Computed values

| formula | case | theory | remark | result |
|---|---|---|---|---|
| the gas-phase protolysis IrCp(CO)2 + HCl → IrCl(CO)2 + CpH | - | ωB97X-D3(BJ) | - | reacting Ir-C bond length in reactant 1 2.24 Å; Mayer bond index for the Ir-C bond that reacts in the first reactant 1.81; Ir Hirshfeld charge (first reactant) 0.04 e; d(H–Cl) of the reacting bond in the second reactant 1.28 Å; H-Cl Mayer BO (reacting bond, reactant 2) 0.99 |
| gaseous IrMeCl3⁻ | singlet, anion of: trichloro(methyl)iridium | ωB97X-D3(BJ) | a ground state's spin is unsure | iridium–carbon distance 1.996 Å; shortest Ir–Cl bond length (central atom to ligand) 2.232 Å; maximum Ir–Cl distance (central atom to ligand) 2.328 Å; smallest C–Ir–Cl bond angle 92 °; ∠(C–Ir–Cl)_max 106 °; θ_min(Cl–Ir–Cl) 95 ° |